Simulation summary

model SiOCH: methylated a-SiO₂, 2.8 Si-CH₃ nm⁻², 1.4 OH nm⁻², reaction Hthd → thd* + H* (by O-H scission, opening one of the surface's Si-O bonds; Hthd = 2,2,6,6-tetramethyl-3,5-heptanedione (enol)), 1.45 nm² surface unit cell, gas-phase pressure of 10 Pa; transition-state theory on HSE06-D3(BJ)//r²SCAN+rVV10 (remark: r2SCAN+rVV10 missed its lab check on sticking probabilities; one patch of a glass that a learned potential made; the product can fall back, so it assumes a further step that takes 1 s; the slab may have a lower form; with estimated vibrations); lg(r_net / s⁻¹) per site, competing pathways excluded, T = 150 °C -15.9; lg(r_net / s⁻¹) per site, competing pathways excluded, T = 250 °C -15.9; lg(r_net / s⁻¹) per site, competing pathways excluded, T = 350 °C -16.0; lg(r_net / s⁻¹) per site, competing pathways excluded, T = 450 °C -16.0